With HSE06 + transition-state theory with a kT/h prefactor, we obtain for an O vacancy near the interface of amorphous ZrO2 on amorphous SiO2 (2.7 Å into the amorphous ZrO2 from interface 1, total charge +1, reaction: H in the O vacancy → the vacancy + H on a nearby anion) (remark: one path at one site in one model; the products have a lower arrangement; not checked against measurements) a log10 of the zero-point-corrected reverse rate per second (at 125 °C) of 9.3 and a log10 of the zero-point-corrected reverse rate per second (at 400 °C) of 11.0.
Calculations on Si_2O≡Si dangling bond near the Si(001)/SiO2 interface (1.2 Å into the Si from interface 1, total charge +1, reaction: Si-H → bare Si + H in a nearby bond) with HSE06 + transition-state theory with a kT/h prefactor (remark: one path at one site in one model; this method missed its lab check) yield a log10 of the zero-point-corrected reverse rate per second (at 125 °C) of 7.7 and a log10 of the zero-point-corrected reverse rate per second (at 400 °C) of 10.0.
With RPBE + transition-state theory with a kT/h prefactor, we obtain for a •N≡Ga3 center near the interface of Al2O3 on GaN(0001) (1.0 Å into the GaN from interface 2, the N face, (000-1), of GaN against Al2O3, total charge 0, reaction: N• + H2 → N-H + H) (remark: one path at one site in one model; no saddle lies above both ends; not checked against measurements) a log10 of the zero-point-corrected reverse rate per second (at 125 °C) of 7.0 and a log10 of the zero-point-corrected reverse rate per second (at 400 °C) of 9.6.
Calculations on a Si dangling bond (backed by two Si and one O) near the interface of HfO2/SiO2 on Si(001) (model 2) (0.5 Å into the Si from interface 1, the upper (001) face of Si against SiO2, total charge +1, reaction: Si-H + H on an anion → bare Si + H2) with HSE06 + transition-state theory with a kT/h prefactor (remark: one path at one site in one model; this method missed its lab check) yield a log10 of the zero-point-corrected reverse rate per second (at 125 °C) of 3.0 and a log10 of the zero-point-corrected reverse rate per second (at 400 °C) of 7.3.